Relaxed structures from a DFT study of SiH3(NMe2) adsorbed on fluorinated hexagonal La2O3(0001), with 15.0 F per nm²

They can include metastable forms and reference structures, such as a clean host or a free molecule. Learned potentials proposed many of the starting structures, and made any amorphous part.

A slab (C2F18H9La36NO45Si), relaxed in r2SCAN+rVV10 with the first 45 atoms held:
112
Lattice="11.7859 0 0 -5.893 10.2069 0 0 0 32" pbc="T T F"
O 1.963 1.134 5
O 5.891 1.134 5
O 9.82 1.134 5
O -0.001 4.536 5
O 3.927 4.536 5
O 7.856 4.536 5
O -1.966 7.938 5
O 1.963 7.938 5
O 5.891 7.938 5
La -0.001 2.267 5.603
La 3.928 2.267 5.603
La 7.856 2.267 5.603
La -1.965 5.67 5.603
La 1.963 5.67 5.603
La 5.892 5.67 5.603
La -3.93 9.072 5.603
La -0.001 9.072 5.603
La 3.928 9.072 5.603
O 3.926 0 7.106
O 7.855 0 7.106
O 11.784 0 7.106
O 1.962 3.402 7.106
O 5.891 3.402 7.106
O 9.82 3.402 7.106
O -0.002 6.805 7.106
O 3.926 6.805 7.106
O 7.855 6.805 7.106
La 1.96 1.131 8.585
La 5.888 1.131 8.585
La 9.817 1.131 8.585
La -0.005 4.533 8.585
La 3.924 4.533 8.585
La 7.853 4.533 8.585
La -1.969 7.936 8.585
La 1.96 7.936 8.585
La 5.888 7.936 8.585
O -0.004 2.265 9.241
O 3.924 2.265 9.241
O 7.853 2.265 9.241
O -1.968 5.668 9.241
O 1.96 5.668 9.241
O 5.889 5.668 9.241
O -3.933 9.07 9.241
O -0.004 9.07 9.241
O 3.924 9.07 9.241
O 2.005 1.106 10.954
O -2.036 7.896 10.977
O 5.875 7.995 10.975
O 9.704 1.04 11.116
O 5.892 1.28 11.117
O 3.967 4.525 11.148
O 7.942 4.476 11.146
O -0.013 4.569 11.12
O 1.981 7.908 11.129
La 0.023 2.178 11.744
La 7.88 2.249 11.748
La 3.819 2.257 11.669
La 1.969 5.637 11.745
La -1.915 5.738 11.726
La 5.975 5.785 11.719
La 3.938 8.982 11.691
La -3.932 9.091 11.727
La -0.101 9.097 11.742
O 1.747 3.019 13.177
O -0.306 7.213 13.221
O 4.467 6.728 13.261
O 0.295 0.01 13.396
O -4.074 7.248 13.374
O -2.135 10.025 13.371
O -1.307 2.863 13.532
O 1.171 9.954 13.515
F 6.213 4.36 13.685
F 4.33 2.553 14.07
O 1.936 5.713 14.145
F 3.663 9.193 14.149
F -2.143 5.341 14.243
F 7.837 2.399 14.334
La 2.179 1.205 14.759
La 0.159 4.301 14.813
La -2.084 7.809 14.754
La 5.842 8.133 14.773
La 3.983 4.924 14.891
La 1.606 7.914 14.855
La 5.926 1.003 15.112
La 9.955 1.204 15.086
La 7.799 4.553 15.64
F -3.912 9.156 15.631
F 0.232 2.103 15.848
F 2.329 3.589 15.921
F 5.923 5.989 15.91
F -0.137 6.397 15.931
F -0.29 8.996 15.887
F 3.546 7.065 15.98
F 7.968 0.257 16.147
F 5.899 3.243 16.178
F 3.913 0.931 16.287
F 9.692 3.325 16.289
F 5.188 9.773 16.308
F -3.214 6.577 16.422
H 7.475 1.891 18.172
N 7.583 4.515 18.41
H -2.344 5.518 18.415
H 7.234 6.594 18.414
H 5.768 5.604 18.457
H 9.55 3.77 18.669
H 5.404 3.045 18.811
C 6.788 5.689 18.829
C 8.97 4.663 18.903
Si 6.872 2.994 18.96
H 6.763 5.783 19.922
H 8.987 4.825 19.988
H 7.219 2.8 20.395

A slab (C2F18H9La36NO45Si), relaxed in r2SCAN+rVV10 with the first 45 atoms held:
112
Lattice="11.7859 0 0 -5.893 10.2069 0 0 0 32" pbc="T T F"
O 1.963 1.134 5
O 5.891 1.134 5
O 9.82 1.134 5
O -0.001 4.536 5
O 3.927 4.536 5
O 7.856 4.536 5
O -1.966 7.938 5
O 1.963 7.938 5
O 5.891 7.938 5
La -0.001 2.267 5.603
La 3.928 2.267 5.603
La 7.856 2.267 5.603
La -1.965 5.67 5.603
La 1.963 5.67 5.603
La 5.892 5.67 5.603
La -3.93 9.072 5.603
La -0.001 9.072 5.603
La 3.928 9.072 5.603
O 3.926 0 7.106
O 7.855 0 7.106
O 11.784 0 7.106
O 1.962 3.402 7.106
O 5.891 3.402 7.106
O 9.82 3.402 7.106
O -0.002 6.805 7.106
O 3.926 6.805 7.106
O 7.855 6.805 7.106
La 1.96 1.131 8.585
La 5.888 1.131 8.585
La 9.817 1.131 8.585
La -0.005 4.533 8.585
La 3.924 4.533 8.585
La 7.853 4.533 8.585
La -1.969 7.936 8.585
La 1.96 7.936 8.585
La 5.888 7.936 8.585
O -0.004 2.265 9.241
O 3.924 2.265 9.241
O 7.853 2.265 9.241
O -1.968 5.668 9.241
O 1.96 5.668 9.241
O 5.889 5.668 9.241
O -3.933 9.07 9.241
O -0.004 9.07 9.241
O 3.924 9.07 9.241
O 2.005 1.097 10.962
O -2.038 7.903 10.972
O 5.877 7.992 10.975
O 9.715 1.042 11.114
O 5.887 1.279 11.114
O 3.956 4.527 11.145
O -0.009 4.563 11.115
O 1.986 7.909 11.13
O 7.946 4.476 11.151
La 7.875 2.24 11.723
La 3.814 2.262 11.68
La -1.905 5.749 11.709
La 5.969 5.783 11.704
La 3.942 8.983 11.694
La -3.933 9.084 11.736
La -0.101 9.098 11.746
La 0.03 2.182 11.759
La 1.96 5.641 11.756
O 1.774 3.017 13.169
O -0.295 7.228 13.2
O 4.461 6.719 13.255
O -4.072 7.163 13.396
O -2.154 10.005 13.377
O -5.57 10.181 13.399
O 1.154 9.931 13.542
O -1.264 2.839 13.586
F 6.165 4.286 13.622
F 4.337 2.536 14.105
F 3.669 9.212 14.147
F -2.063 5.336 14.188
O 1.929 5.71 14.178
F 7.856 2.362 14.259
La 2.179 1.18 14.759
La -2.069 7.801 14.768
La 5.834 8.116 14.788
La 0.171 4.285 14.88
La 3.963 4.925 14.882
La 1.602 7.93 14.865
La 5.938 1.007 15.146
La 9.954 1.204 15.141
La 7.82 4.575 15.42
F -3.906 9.124 15.639
F 0.239 2.071 15.89
F 2.353 3.535 15.894
F 5.936 5.931 15.889
F -0.186 6.447 15.875
F 3.592 7.1 15.947
F -0.295 9.008 15.911
F 7.969 0.257 16.177
F 6.136 3.174 16.24
F 3.906 0.947 16.306
F 9.608 3.347 16.286
F 5.194 9.751 16.32
F -3.197 6.483 16.399
H 0.344 4.34 17.537
H 4.244 3.849 17.6
H 3.907 5.579 17.959
H 1.58 6.365 18.023
C 3.93 4.568 18.373
H 2.781 2.122 18.615
Si 1.202 5.035 18.557
N 2.647 4.213 18.936
H 4.713 4.549 19.142
C 2.596 2.844 19.422
H 0.323 5.146 19.747
H 1.618 2.63 19.858
H 3.35 2.685 20.2
